DFT results

AgAl₆ in C2/m, neutral vacant Al site (next to 1 Ag and 11 Al), 28-atom cell, Al-rich | AM05 (remark: doubtful: it includes the strain energy of another functional's geometry) | defect formation energy 0.9 eV
WMoSe2Te2 in P3m1, neutral W vacancy (site 1 of 2), 36-atom cell, from the pure elements | r²SCAN+rVV10 | defect formation energy 3.4 eV
Ga₃AlAs₃Sb in Pm, neutral vacant Al site, 32-atom cell, from the pure elements | PET-MAD-S 1.6+D3(BJ) (machine-learned potential) | defect formation energy 3.2 eV
calcium carbide in I4/mmm, neutral vacant Ca site, 48-atom cell, Ca-rich | DFT (PBEsol) | defect formation energy 8.2 eV
Ga₂AlAs₃ in P3m1, neutral As-on-Al antisite, 24-atom cell, from the pure elements | DFT (PBEsol) | defect formation energy 2.1 eV
molybdenum mononitride in P6₃/mmc, neutral interstitial C atom, 32-atom cell, Mo-rich | DFT (PBEsol) | defect formation energy 3.7 eV
simple cubic germanium, neutral interstitial N atom, 32-atom cell, from the pure elements | DFT (PBE) (remark: doubtful) | defect formation energy 3.0 eV
NbW₂ in I4/mmm, neutral vacant W site, 27-atom cell, W-rich | PET-OMAD-S (machine-learned potential) | defect formation energy 3.6 eV
ZrO2 in Pca21, neutral O vacancy (4-fold site), 24-atom cell, O-rich | DFT-LDA (remark: doubtful: it includes the strain energy of another functional's geometry) | defect formation energy 6.5 eV
lanthanum yttrium oxide in P1, neutral vacant O site (site 1 of 9), 30-atom cell, from the pure elements | DFT (PBE) | defect formation energy 6.3 eV
Cu3Au-type MnNi₃, neutral interstitial C atom, 32-atom cell, Ni-rich | DFT (PBE) | defect formation energy 0.3 eV
Cd₂SSe in P3m1, neutral vacant Cd site (next to 4 S), 32-atom cell, from the pure elements | DFT (PBEsol) (remark: doubtful) | defect formation energy 3.8 eV
Cd₂Zn₄Se₃Te₃ in P3m1, neutral vacant Zn site (site 1 of 4), 36-atom cell, from the pure elements | WC (remark: doubtful: it includes the strain energy of another functional's geometry) | defect formation energy 1.8 eV
Pt₃Zn₃Al₂ in Pm, neutral vacant Zn site (next to 3 Al, 6 Pt and 4 Zn), 32-atom cell, from the pure elements | PET-MAD-S 1.6 (machine-learned potential) | defect formation energy 1.0 eV
PtNiSi₂ in Pm, neutral vacant Ni site (site 2 of 3), 24-atom cell, from the pure elements | DFT (r2SCAN) | defect formation energy 1.7 eV
RuRh in R3̄m, neutral vacant Rh site, 32-atom cell, Ru-rich | SevenNet-0 (machine-learned potential) | defect formation energy 1.8 eV